Ru(CH2CHCH2)2(cod) adsorbed on Ru(0001) precovered with 7.5 NH per nm², 1.59 nm² cell, cod: 1,5-cyclooctadiene | r²SCAN+rVV10//rev-vdW-DF2 (remark: the same calculation in rev-vdW-DF2 missed its lab check on clean surfaces; it may split as it lands; the layer has a lower arrangement that the search missed; it binds differently on the clean surface) | adsorption energy penalty vs. the clean surface (positive = weaker binding): 0.80 eV